Calculated properties

| Formula | Case | Theory | Remark | Y 3d binding energy minus that of yttrium substituting for lanthanum in charge state 0 [eV] |
|---|---|---|---|---|
| hexagonal La2O3 | substitutional yttrium impurity at the lanthanum site complexed with a substitutional yttrium impurity at the lanthanum site (Y_{La}–Y_{La}), charge 0, atom: Y with 7 O at 2.24 to 2.74 Å, part of the defect | PBEsol ΔSCF on r²SCAN geometries | such values missed their lab check, which had only other elements | -0.03 |